Simulation summary

Q: What does transition-state theory on HSE06-D3(BJ)//r2SCAN+rVV10 give for the reaction O-H* + Hf(NMe2)4 → O-Hf(NMe2)3* + HNMe2 (Hf(NMe2)4 = tetrakis(dimethylamido)hafnium) at a full inhibitor layer of bis(dimethylamino)dimethylsilane (bound by SiMe2(NMe2)2 + H* → SiC4H12N* + C2H7N; 2.0 per nm²) on β-Si3N4(0001) with 6.0 OH and 6.0 NH per nm² (1.50 nm² cell, gas at 10 Pa) (remark: not checked against measurements; a higher saddle may lie on the way; from a constrained structure, not a true saddle; the slab has a lower form; with estimated vibrations)?
A: The Arrhenius activation energy of the reaction from the adsorbed state (250 °C) is 2.37 eV, the log10 of the rate constant of the reaction from the adsorbed state in s⁻¹ (250 °C) is -10.5 and the log10 of the reaction probability per collision (250 °C) is -24.3.

Task: estimate the transition-state theory on ωB97M-V//r2SCAN+rVV10 result for the reaction Mo(CO)6 → Mo(CO)5* + CO at a full inhibitor layer of 2,2,6,6-tetramethyl-3,5-heptanedione (enol) (bound by Hthd + OH* → C11H19O2* + H2O; 1.4 per nm²) on amorphous SiO2 with 4.1 OH per nm² (1.45 nm² cell, gas at 10 Pa) (remark: not checked against measurements; an unconfirmed saddle; one patch of a glass that a learned potential made; the reference layer relaxed to a lower form; the slab has a lower form; with estimated vibrations).
Answer: Arrhenius activation energy of the reaction from the adsorbed state (250 °C) 1.59 eV, log10 of the rate constant of the reaction from the adsorbed state in s⁻¹ (250 °C) -3.2, log10 of the reverse rate constant in s⁻¹ (250 °C) 6.2 and log10 of the reaction probability per collision (250 °C) -14.5

Q: What does transition-state theory on HSE06-D3(BJ)//r2SCAN+rVV10 give for the reaction O-H* + Hf(MeCp)2Me2 → O-Hf(MeCp)2Me* + CH4 (Hf(MeCp)2Me2 = dimethylbis(methylcyclopentadienyl)hafnium) at a full inhibitor layer of (dimethylamino)trimethylsilane (bound by SiMe3(NMe2) + H* → SiC3H9* + C2H7N; 2.5 per nm²), less one molecule per cell, on non-crystalline HfO2 with 6.7 surface OH groups per square nanometer (1.19 nm² cell, gas at 10 Pa) (remark: not checked against measurements; one patch of a glass that a learned potential made; with estimated vibrations)?
A: The Arrhenius activation energy of the reaction from the adsorbed state (250 °C) is 1.46 eV, the log10 of the rate constant of the reaction from the adsorbed state in s⁻¹ (250 °C) is -2.5 and the log10 of the reaction probability per collision (250 °C) is -9.5.

Task: estimate the transition-state theory on rev-vdW-DF2//r2SCAN+rVV10 result for the reaction Hf(OiPr)4 → C12H27HfO4* + H* (by C-H scission; Hf(OiPr)4 = tetraisopropoxohafnium) on clean Ru(0001) surface (1.57 nm² cell, gas at 10 Pa) (remark: this method missed its lab check on sticking probabilities; with estimated vibrations).
Answer: Arrhenius activation energy of the reaction from the adsorbed state (250 °C) 0.57 eV, log10 of the rate constant of the reaction from the adsorbed state in s⁻¹ (250 °C) 8.3, log10 of the reverse rate constant in s⁻¹ (250 °C) 5.6 and log10 of the reaction probability per collision (250 °C) 0.0

Task: estimate the transition-state theory on optB88-vdW//r2SCAN+rVV10 result for the reaction Mo(CO)6 → Mo(CO)6* (between the inhibitors) at a full inhibitor layer of bis(dimethylamino)dimethylsilane (bound by SiMe2(NMe2)2 → SiC4H12N* + C2H6N*; 1.3 per nm²) on clean W(110) surface (1.48 nm² cell, gas at 10 Pa) (remark: not checked against measurements; from a constrained structure, not a true saddle; the inhibitors move aside, over an unknown barrier; the top may be a constrained point on the way into the layer; with estimated vibrations).
Answer: Arrhenius activation energy of the reaction from the adsorbed state (250 °C) 0.49 eV, log10 of the rate constant of the reaction from the adsorbed state in s⁻¹ (250 °C) 5.6, log10 of the reverse rate constant in s⁻¹ (250 °C) -10.4 and log10 of the reaction probability per collision (250 °C) -6.6

Task: estimate the transition-state theory on optB88-vdW//r2SCAN+rVV10 result for the reaction [C2H5O]* + Ru(tmm)(CO)3 → [C2H5O]Ru(tmm)(CO)2* + CO (Ru(tmm)(CO)3 = tricarbonyl(trimethylenemethane)ruthenium) at a full inhibitor layer of ethanol (bound by EtOH + OH* → C2H5O* + H2O; 5.4 per nm²), less one molecule per cell, on amorphous Al2O3 with 7.2 OH per nm² (1.11 nm² cell, gas at 10 Pa) (remark: not checked against measurements; a spectator ligand has slipped on or left its metal; from a constrained structure, not a true saddle; one patch of a glass that a learned potential made; the slab has a lower form; the true top may be higher; with estimated vibrations).
Answer: Arrhenius activation energy of the reaction from the adsorbed state (250 °C) 2.27 eV, log10 of the rate constant of the reaction from the adsorbed state in s⁻¹ (250 °C) -8.8 and log10 of the reaction probability per collision (250 °C) -18.3